Simulation summary

We ran r²SCAN on the 13 O atoms (those within 4 Å of the defect) at an O vacancy (charge +2; the missing O was bonded to 3 Ga; nearest metals Ga at 1.7 Å, Ga at 2.1 Å, Ga at 2.2 Å, Ga at 2.5 Å and Ga at 3.3 Å) in amorphous indium gallium oxide with an atomic In:Ga ratio of 1:5 (remark: not checked against measurements; a learned potential made the glass; without the cell's charged background, about 0.2 eV higher per unit of positive charge) and found that its mean O 1s binding energy shift in the initial-state approximation, relative to the same atoms without the defect is 0.08 eV.
When the 13 O atoms (those within 4 Å of the defect) at an O vacancy (charge 0; the missing O was bonded to 4 Zn; nearest metals Zn at 1.7 Å, Zn at 1.8 Å, Zn at 1.9 Å, Zn at 2.1 Å and Zn at 3.2 Å) in amorphous indium zinc oxide with an atomic In:Zn ratio of 1:5 is calculated with r²SCAN (remark: not checked against measurements; a learned potential made the glass; it may ionize in a larger cell), the mean O 1s binding energy shift in the initial-state approximation, relative to the same atoms without the defect is 0.07 eV.
We ran r²SCAN on the 12 O atoms (those within 4 Å of the defect) at an O vacancy (charge +2; the missing O was bonded to 2 In and 1 Ga; nearest metals In at 1.4 Å, In at 2.5 Å, Zn at 2.9 Å, Ga at 3.0 Å and Zn at 3.3 Å) in amorphous In-Ga-Zn oxide (In:Ga:Zn = 5:1:3) (remark: not checked against measurements; a learned potential made the glass; includes a lasting rearrangement of the glass; without the cell's charged background, about 0.2 eV higher per unit of positive charge) and found that its mean O 1s binding energy shift in the initial-state approximation, relative to the same atoms without the defect is -0.06 eV.
When the 14 non-hydroxyl O atoms (those within 4 Å of the defect) at interstitial H (charge +1; as a hydroxyl; nearest metals Ga at 2.3 Å, Ga at 2.6 Å, In at 2.7 Å, Zn at 3.0 Å and Ga at 3.2 Å) in amorphous indium gallium zinc oxide with an atomic ratio of In:Ga:Zn = 1:4:1 is calculated with r²SCAN (remark: not checked against measurements; a learned potential made the glass; without the cell's charged background, about 0.2 eV higher per unit of positive charge), the mean O 1s binding energy shift in the initial-state approximation, relative to the same atoms without the defect is 0.18 eV.
When the 13 O atoms (those within 4 Å of the defect) at an O vacancy holding one H (charge +1; as H on metal; the missing O was bonded to 3 In and 1 Zn; nearest metals Zn at 2.0 Å, In at 2.3 Å, In at 2.4 Å, In at 2.8 Å and In at 2.8 Å) in amorphous indium gallium zinc oxide with an atomic ratio of In:Ga:Zn = 5:1:6 is calculated with r²SCAN (remark: not checked against measurements; a learned potential made the glass; without the cell's charged background, about 0.2 eV higher per unit of positive charge), the mean O 1s binding energy shift in the initial-state approximation, relative to the same atoms without the defect is 0.04 eV.
When the 11 O atoms (those within 4 Å of the defect) at an O vacancy holding one H (charge +1; as H on metal; the missing O was bonded to 3 In; nearest metals In at 1.9 Å, In at 2.1 Å, In at 2.3 Å, In at 3.1 Å and Ga at 3.3 Å) in amorphous indium gallium zinc oxide with an atomic ratio of In:Ga:Zn = 2:1:1 is calculated with r²SCAN (remark: not checked against measurements; a learned potential made the glass; without the cell's charged background, about 0.2 eV higher per unit of positive charge), the mean O 1s binding energy shift in the initial-state approximation, relative to the same atoms without the defect is 0.23 eV.
When the 12 non-hydroxyl O atoms (those within 4 Å of the defect) at interstitial H (charge -1; as a hydroxyl; nearest metals In at 2.6 Å, In at 2.7 Å, In at 2.7 Å, In at 3.0 Å and In at 3.1 Å) in amorphous indium gallium zinc oxide with an atomic ratio of In:Ga:Zn = 4:1:1 is calculated with r²SCAN (remark: not checked against measurements; a learned potential made the glass; it may ionize in a larger cell; metals trap two of the electrons, and in HSE06 such forms are almost never as stable as charge +1; without the cell's charged background, about 0.2 eV higher per unit of positive charge), the mean O 1s binding energy shift in the initial-state approximation, relative to the same atoms without the defect is -0.11 eV.
We ran r²SCAN on the 10 O atoms (those within 4 Å of the defect) at an O vacancy (charge +2; the missing O was bonded to 1 Ga and 3 Zn; nearest metals Ga at 2.1 Å, Zn at 2.3 Å, Zn at 2.4 Å, Zn at 2.5 Å and Zn at 3.2 Å) in amorphous gallium zinc oxide with an atomic Ga:Zn ratio of 1:2 (remark: not checked against measurements; a learned potential made the glass; without the cell's charged background, about 0.2 eV higher per unit of positive charge) and found that its mean O 1s binding energy shift in the initial-state approximation, relative to the same atoms without the defect is 0.52 eV.
When the 12 O atoms (those within 4 Å of the defect) at an O vacancy (charge +2; the missing O was bonded to 2 In and 1 Zn; nearest metals Zn at 1.5 Å, In at 2.1 Å, Zn at 2.7 Å, In at 2.9 Å and Zn at 3.1 Å) in amorphous indium zinc oxide with an atomic In:Zn ratio of 2:1 is calculated with r²SCAN (remark: not checked against measurements; a learned potential made the glass; without the cell's charged background, about 0.2 eV higher per unit of positive charge), the mean O 1s binding energy shift in the initial-state approximation, relative to the same atoms without the defect is -0.12 eV.
When the 14 O atoms (those within 4 Å of the defect) at an O vacancy holding two H (charge 0; as two H on metals; the missing O was bonded to 2 Ga and 1 Zn; nearest metals Ga at 1.8 Å, Ga at 2.1 Å, Zn at 2.1 Å, Ga at 3.5 Å and Zn at 3.7 Å) in amorphous gallium zinc oxide with an atomic Ga:Zn ratio of 1:1 is calculated with r²SCAN (remark: not checked against measurements; a learned potential made the glass), the mean O 1s binding energy shift in the initial-state approximation, relative to the same atoms without the defect is 0.03 eV.
We ran r²SCAN on the 14 non-hydroxyl O atoms (those within 4 Å of the defect) at interstitial H (charge +1; as a hydroxyl; nearest metals Ga at 2.5 Å, In at 2.7 Å, In at 2.7 Å, Ga at 2.8 Å and In at 3.1 Å) in amorphous indium gallium oxide with an atomic In:Ga ratio of 1:1 (remark: not checked against measurements; a learned potential made the glass; without the cell's charged background, about 0.2 eV higher per unit of positive charge) and found that its mean O 1s binding energy shift in the initial-state approximation, relative to the same atoms without the defect is 0.04 eV.
We ran r²SCAN on the 12 O atoms (those within 4 Å of the defect) at an O vacancy (charge +2; the missing O was bonded to 3 Ga; nearest metals Ga at 2.4 Å, Ga at 2.5 Å, Ga at 2.7 Å, Ga at 3.1 Å and Ga at 3.7 Å) in amorphous Ga2O3 (a-Ga2O3) (remark: not checked against measurements; a learned potential made the glass; includes a lasting rearrangement of the glass; without the cell's charged background, about 0.2 eV higher per unit of positive charge) and found that its mean O 1s binding energy shift in the initial-state approximation, relative to the same atoms without the defect is 0.11 eV.
We ran r²SCAN on the 14 O atoms (those within 4 Å of the defect) at an O vacancy (charge 0; the missing O was bonded to 3 Ga; nearest metals Ga at 1.6 Å, Ga at 1.7 Å, Ga at 2.3 Å, Ga at 3.2 Å and Ga at 3.3 Å) in amorphous gallium zinc oxide with an atomic Ga:Zn ratio of 5:1 (remark: not checked against measurements; a learned potential made the glass; includes a lasting rearrangement of the glass) and found that its mean O 1s binding energy shift in the initial-state approximation, relative to the same atoms without the defect is -0.08 eV.
We ran r²SCAN on the 14 O atoms (those within 4 Å of the defect) at an O vacancy holding one H (charge +1; as H on metal; the missing O was bonded to 1 In, 1 Ga and 1 Zn; nearest metals Ga at 1.8 Å, Zn at 2.0 Å, In at 2.2 Å, In at 3.3 Å and In at 3.7 Å) in amorphous indium gallium zinc oxide with an atomic ratio of In:Ga:Zn = 10:1:1 (remark: not checked against measurements; a learned potential made the glass; the structure isn't a minimum in HSE06; without the cell's charged background, about 0.2 eV higher per unit of positive charge) and found that its mean O 1s binding energy shift in the initial-state approximation, relative to the same atoms without the defect is 0.14 eV.
We ran r²SCAN on the 13 O atoms (those within 4 Å of the defect) at an O vacancy (charge 0; the missing O was bonded to 3 Ga; nearest metals Ga at 1.6 Å, Ga at 1.7 Å, Ga at 2.3 Å, Ga at 2.9 Å and Ga at 3.1 Å) in amorphous indium gallium oxide with an atomic In:Ga ratio of 1:2 (remark: not checked against measurements; a learned potential made the glass) and found that its mean O 1s binding energy shift in the initial-state approximation, relative to the same atoms without the defect is -0.01 eV.
When the 14 O atoms (those within 4 Å of the defect) at an O vacancy holding one H (charge -1; as H on metal; the missing O was bonded to 1 In, 1 Ga and 2 Zn; nearest metals Zn at 1.8 Å, Zn at 1.9 Å, Ga at 2.1 Å, In at 2.4 Å and In at 3.4 Å) in amorphous indium gallium zinc oxide with an atomic ratio of In:Ga:Zn = 2:3:1 is calculated with r²SCAN (remark: not checked against measurements; a learned potential made the glass; metals trap two of the electrons, and in HSE06 such forms are almost never as stable as charge +1; without the cell's charged background, about 0.2 eV higher per unit of positive charge), the mean O 1s binding energy shift in the initial-state approximation, relative to the same atoms without the defect is -0.16 eV.
When the 10 non-hydroxyl O atoms (those within 4 Å of the defect) at interstitial H (charge +1; as a hydroxyl; nearest metals Zn at 2.5 Å, Zn at 2.5 Å, Zn at 2.6 Å, Zn at 2.8 Å and Zn at 2.9 Å) in amorphous gallium zinc oxide with an atomic Ga:Zn ratio of 1:5 is calculated with r²SCAN (remark: not checked against measurements; a learned potential made the glass; includes a lasting rearrangement of the glass; without the cell's charged background, about 0.2 eV higher per unit of positive charge), the mean O 1s binding energy shift in the initial-state approximation, relative to the same atoms without the defect is 0.05 eV.
When the 12 non-hydroxyl O atoms (those within 4 Å of the defect) at interstitial H (charge +1; as a hydroxyl; nearest metals In at 2.4 Å, In at 2.6 Å, Ga at 3.0 Å, In at 3.1 Å and In at 3.3 Å) in amorphous indium gallium zinc oxide with an atomic ratio of In:Ga:Zn = 3:2:1 is calculated with r²SCAN (remark: not checked against measurements; a learned potential made the glass; without the cell's charged background, about 0.2 eV higher per unit of positive charge), the mean O 1s binding energy shift in the initial-state approximation, relative to the same atoms without the defect is 0.04 eV.
We ran PBEsol on HSE06 geometries on the model's 3 O atoms bonded to two Hf and one Si in the amorphous SiO2 on the channel's upper face in a stack of HfO2/SiO2 on Si0.5Ge0.5(001) strained to Si (remark: atoms' shifts narrowly missed their lab check; one small model of the interface; the alloy is an ordered stand-in) and found that its mean ΔEB(O 1s) (initial state, relative to mean EB inside amorphous SiO2 on the channel top surface) is 0.10 eV, its minimum initial-state O 1s BE shift vs. the mean BE inside a-SiO2 on the channel's top face is -0.09 eV and its maximum initial-state O 1s core-level shift relative to the mean line inside the amorphous SiO2 on the upper face of the channel is 0.37 eV.